Calculated properties

Compound & Space group & System & Method & Remark & E_surf [J/m²] \\
\hline
Fe5 Ga3 Ge2(023) surface & Cmcm & - & r2SCAN & - & 1.45 \\
Ge1 La2 Ni4 P3(102) surface & P4mm & treated as non-magnetic & r2SCAN & - & 1.06 \\
Br1 Se15 Zn16(041) surface & Cm & - & r2SCAN & - & 0.30 \\
Ga2 Sb1 Se1(210) surface & P4/mmm & - & r2SCAN+rVV10 & perhaps lowered by a distortion & 0.52 \\
Ag1 Ga1 S4 Zn2(102) surface & I-42m & - & r2SCAN+rVV10 & - & 0.65 \\
Au1 N1 Ti3(111) surface & Pm-3m & - & PBEsol & - & 2.57 \\
Ge3 Ni4 Sn1(10-3) surface & P21/m & treated as non-magnetic & r2SCAN & - & 1.37 \\
As1 Sc5 Se4(105) surface & Immm & - & r2SCAN & - & 0.53 \\
Ge3 La1 V1(11-20) surface & P63/mmc & - & r2SCAN+rVV10 & - & 1.50 \\
Au2 Na1 Sb2(111) surface & C2/m & - & r2SCAN+rVV10 & perhaps lowered by a distortion & 0.56 \\
Pd5B & P21/c & (11-2) surface & r2SCAN & - & 1.68 \\
Hf2In4Ga & P4/mbm & (100) surface & r2SCAN & - & 1.28 \\
Ru3 Ta1(10-11) surface & P-6m2 & - & r2SCAN & - & 2.70 \\
Be3 Te4 Zn1(110) surface & I-42m & - & r2SCAN+rVV10 & - & 0.54 \\
pyrochlore Lu2V2O7 & Fd-3m & (331) surface & r2SCAN+U+rVV10 & - & 1.40 \\
Al1 Ga1 O3(01-15) surface & R32 & - & r2SCAN+rVV10 & - & 2.15 \\
B2 K2 Se7(11-1) surface & C2/c & - & r2SCAN & - & 0.13 \\
Cu1 Nb5 Sn3(11-20) surface & P63/mcm & - & r2SCAN+rVV10 & - & 2.14 \\
Mn4Ru3Ga2 & P-1 & (001) surface & r2SCAN & - & 1.98 \\
Ir2 Ru1 Si2(01-11) surface & P-3m1 & - & r2SCAN & - & 2.19 \\
N8 Zr7(-212) surface & P-1 & - & PBEsol & - & 1.44 \\
glaserite-type K3YV2O8(01-12) surface & - & - & r2SCAN & - & 0.53 \\
Ir1 O1 Y3(130) surface & Cmcm & - & r2SCAN & - & 1.07 \\
Cr3 Si1 Ta2(20-23) surface & P63/mmc & treated as non-magnetic & r2SCAN+rVV10 & - & 3.85 \\
Cs2 P2 Sn1(100) surface & Ibam & - & r2SCAN+rVV10 & - & 0.29 \\
Cd3 K1 Rh1(121) surface & Imma & - & r2SCAN & perhaps lowered by a distortion & 0.64 \\
Pd4 Si2 Y1(210) surface & Pnma & - & r2SCAN & - & 1.39 \\
C5 Y8(11-1) surface & C2/m & - & r2SCAN & - & 1.03 \\
Ca2 N2 Sn1(110) surface & P42/mbc & - & r2SCAN & - & 0.75 \\
B3 Co7 Gd2(10-12) surface & P6/mmm & - & r2SCAN & - & 2.18 \\
Ga3 Mn5(112) surface & P4/mmm & - & r2SCAN & - & 1.27 \\
Dy4 Ru1 Te1(100) surface & Pnma & - & r2SCAN & - & 0.88 \\